First-principles data

Within optB86b-vdW, a sheet of BiSbSTe2 [R3m] (1 layer) (remark: doubtful: it includes the strain energy of another functional's geometry) is found to have a formation energy per atom of -0.1 eV per atom.
Within LDA, Ti3CN2 [I4/mmm, #139] (remark: doubtful: it includes the strain energy of another functional's geometry) is found to have a formation energy per atom of -1.8 eV per atom.
Within PET-OMat-S+D3(BJ) (machine-learned potential), a sheet of Hf3ZrSe5S3 is found to have a formation energy per atom of -1.4 eV per atom.
Within PET-OMAD-S (machine-learned potential), rock-salt lanthanum monoarsenide is found to have a formation energy per atom of -1.4 eV per atom. As measured, it has a formation enthalpy of -73 kcal/mol (NaCl structure).
Within PET-OMat-S (machine-learned potential), HfTi3 [P63/mmc, #194] is found to have a formation energy per atom of 0.0 eV per atom.
Within PBE, Pb3SSeTe [I4mm, #107] (remark: doubtful: it includes the strain energy of another functional's geometry) is found to have a formation energy per atom of -0.5 eV per atom.
A 2D form of Ga4Te2SeS [Cm, #8] (layer number N = 1) was studied in LDA (remark: doubtful: it includes the strain energy of another functional's geometry), where its formation energy per atom equals -0.4 eV per atom.
A 2D form of Sn3ZnO4 [Pmm2, #25] (layer number N = 1) was studied in PBE+D3(BJ), where its formation energy per atom equals -1.2 eV per atom.
Within r2SCAN, β-cadmium indium selenide [I-4, #82] is found to have a formation energy per atom of -0.7 eV per atom.
Within PBEsol, MgCdHgTe3 [C222, #21] is found to have a formation energy per atom of -0.4 eV per atom.
Within PBE, Sr2H3I [P-3m1, #164] is found to have a formation energy per atom of -0.9 eV per atom.
orthorhombic ZnSiN2 [Pna21] was studied in AM05 (remark: doubtful: it includes the strain energy of another functional's geometry), where its formation energy per atom equals -1.0 eV per atom.
Within vdW-DF-cx, diindium trioxide [Pbcn, #60] (remark: doubtful: it includes the strain energy of another functional's geometry) is found to have a formation energy per atom of -1.7 eV per atom. Measurements on In2O3 (Ia-3) find a formation enthalpy of -927.4 kJ/mol, or -1.922 eV/atom (298 K).
Within rev-vdW-DF2, Pb2TeS [P4/mmm] (remark: doubtful: it includes the strain energy of another functional's geometry) is found to have a formation energy per atom of -0.4 eV per atom.
HfZrSiO6 [P1, #1] was studied in PBEsol, where its formation energy per atom equals -3.1 eV per atom.
Within LDA, Zr2NbCN2 [Imm2, #44] (remark: doubtful: it includes the strain energy of another functional's geometry) is found to have a formation energy per atom of -1.6 eV per atom.
delta′-niobium(III) nitride [P63/mmc, #194] was studied in PBEsol (remark: doubtful: it includes the strain energy of another functional's geometry), where its formation energy per atom equals -1.3 eV per atom. In the lab, NbN (phase not stated) shows a formation enthalpy of -237.7 kJ/mol (298 K).
Within r2SCAN, LaScNb2O8 [Cm, #8] (remark: doubtful: it includes the strain energy of another functional's geometry) is found to have a formation energy per atom of -3.2 eV per atom.
Within r2SCAN, In2B2AsP3 [Pm, #6] is found to have a formation energy per atom of 0.1 eV per atom.
TiNbO4 [Pc, #7] was studied in optB88-vdW (remark: doubtful: it includes the strain energy of another functional's geometry), where its formation energy per atom equals -3.2 eV per atom.
Within PBE+D3(BJ), InGaSeTe [R3m, #160] is found to have a formation energy per atom of -0.3 eV per atom.
Within PBEsol, EuGaAl2As [P3m1, #156] is found to have a formation energy per atom of -0.5 eV per atom.
Within PBE, Ta2NbC3 [I4/mmm, #139] (remark: doubtful: it includes the strain energy of another functional's geometry) is found to have a formation energy per atom of -0.6 eV per atom.
Within rSCAN, Sn2Ge6S3Se5 [Pm, #6] (remark: doubtful: it includes the strain energy of another functional's geometry) is found to have a formation energy per atom of -0.3 eV per atom.